DFT results

[optB88-vdW] Cd1 Ge1 Rb2 Se4 (space group C2, #5) (remark: doubtful: it includes the strain energy of another functional's geometry): configurational energy relative to the ordered I-4 structure containing 100% unlike pairs = 43.27 meV atom⁻¹
[HSE12s] AgAlGeO4 (space group I-4), I-4 order with 33% unlike pairs (remark: doubtful: it includes the strain energy of another functional's geometry): configurational energy relative to the ordered I-4 structure containing 100% unlike pairs = 59.44 meV atom⁻¹